MACE-MPA-0 (machine-learned potential) gives Hf2CN (R-3m) (+1% biaxial strain in the (0001) plane, other dimensions held) an elastic strain energy of 5.017 meV/atom and a ⟨σ∥⟩ (tension positive) of 6.492 GPa. SevenNet-0 (machine-learned potential) predicts that Sr2HfSnO6 (strontium hafnium tin oxide) (No. 83) (+1.6% [100] uniaxial strain, lateral dimensions fixed) has an elastic strain energy of 2.530 meV/atom and a uniaxial stress (tension positive) of 3.631 GPa. PET-OMat-S (machine-learned potential) gives Ti2NbN3 (P-3m1) (-1.5% biaxial strain in the (0001) plane) an elastic strain energy of 5.693 meV/atom and a ⟨σ∥⟩ (tension positive) of -6.330 GPa. PET-MAD-S 1.6+D3(BJ) (machine-learned potential) predicts that wurtzite AlN ((10-10) plane strained biaxially by +1.6%) has an elastic strain energy of 6.640 meV/atom and a ⟨σ∥⟩ (tension positive) of 6.318 GPa. GGA-PBEsol predicts that cubic BaTiO3 (No. 221) ((001) plane strained biaxially by +1.5%) has an elastic strain energy of 5.582 meV/atom and a ⟨σ∥⟩ (tension positive) of 4.892 GPa. SevenNet-0 (machine-learned potential) gives ZnSiO3 (Ibam) (+1% uniaxial strain along [010], other dimensions held) (remark: doubtful) an elastic strain energy of 0.532 meV/atom and a uniaxial stress (tension positive) of 1.211 GPa. GFN1-xTB (tight binding) predicts that Ti5C2N3 (No. 166) ((0001) plane strained biaxially by +1%) has an elastic strain energy of 2.871 meV/atom and a ⟨σ∥⟩ (tension positive) of 4.248 GPa. PW91 gives Si2CN4 (No. 41) ((001) plane strained biaxially by -2.4%) an elastic strain energy of 11.10 meV/atom and a ⟨σ∥⟩ (tension positive) of -5.091 GPa. GGA-PBEsol gives NiAgSi4 (nickel silver silicide) (No. 123) (-3% biaxial strain in (001), no Poisson relaxation) (remark: doubtful) an elastic strain energy of 23.64 meV/atom. GGA-PBE predicts that cerussite (PbCO3) (+2% biaxial strain in (001), no Poisson relaxation) has an elastic strain energy of 3.061 meV/atom and a ⟨σ∥⟩ (tension positive) of 2.013 GPa. EAM (force field) predicts that NiTa2 (Fm-3m) (-0.8% uniaxial strain along [001]) has an elastic strain energy of -0.001 meV/atom and a uniaxial stress (tension positive) of -0.017 GPa. GGA-PBEsol predicts that MgHg4S5 (I-4) (-1.5% uniaxial strain along [110]) has an elastic strain energy of 0.627 meV/atom and a uniaxial stress (tension positive) of -0.512 GPa. GGA-PBEsol gives K4SnO4 (potassium tin oxide) (No. 2) ((001) plane strained biaxially by -1%) an elastic strain energy of 0.878 meV/atom and a ⟨σ∥⟩ (tension positive) of -0.583 GPa. MACE-MPA-0 (machine-learned potential) gives ordered Hf0.5Zr0.5C (No. 166) (under +1.8% shear between [0001] and [1-100]) an elastic strain energy of 2.557 meV/atom and a τ of 3.514 GPa. MACE-MPA-0 (machine-learned potential) gives Ga2NP (P3m1) (-0.5% biaxial strain in the (0001) plane) an elastic strain energy of 0.322 meV/atom and a ⟨σ∥⟩ (tension positive) of -0.642 GPa. MACE-MPA-0 (machine-learned potential) predicts that ordered TlCl0.5I0.5 (No. 38) ([100] axis strained uniaxially by -1.5%) has an elastic strain energy of 0.318 meV/atom and a uniaxial stress (tension positive) of -0.171 GPa. MACE-MPA-0 (machine-learned potential) predicts that CoNi3GeSi3 (No. 6) (+2% biaxial strain in (001), no Poisson relaxation) has an elastic strain energy of 10.92 meV/atom and a ⟨σ∥⟩ (tension positive) of 6.706 GPa. Stillinger-Weber (force field) predicts that Cd4TeS3 (P-43m) (+2.4% uniaxial strain along [111], other dimensions held) has an elastic strain energy of 5.057 meV/atom and a uniaxial stress (tension positive) of 2.474 GPa. non-SCC DFTB (tight binding) gives rutile-type SiO2 (+4.5% [110] uniaxial strain, lateral dimensions fixed) an elastic strain energy of 29.00 meV/atom and a uniaxial stress (tension positive) of 25.56 GPa. PET-OMAD-S (machine-learned potential) predicts that Sn3GeSi3 (No. 8) (under +1.5% shear between [001] and [010]) has an elastic strain energy of 0.548 meV/atom and a τ of 0.450 GPa. GFN1-xTB (tight binding) predicts that InGa3Al2P2As4 (No. 1) ([100] axis strained uniaxially by +2%) has an elastic strain energy of 2.333 meV/atom and a uniaxial stress (tension positive) of 1.637 GPa. GFN1-xTB (tight binding) predicts that ordered W0.5Mo0.5S2 (No. 187) ([0001] axis strained uniaxially by +2.4%) (remark: doubtful: it relaxed to a cell whose proportions differ from the given one's by over 8%) has an elastic strain energy of 2.247 meV/atom and a uniaxial stress (tension positive) of 1.602 GPa. rVV10 gives TlSe-type InGaSe2 (I4/mcm) (-3% biaxial strain in the (100) plane) an elastic strain energy of 10.54 meV/atom and a ⟨σ∥⟩ (tension positive) of -2.144 GPa. PET-OMAD-S (machine-learned potential) gives Ba3Mo2O7 (barium molybdenum oxide) (No. 139) ((110) plane strained biaxially by -2%) an elastic strain energy of 8.970 meV/atom and a ⟨σ∥⟩ (tension positive) of -5.175 GPa.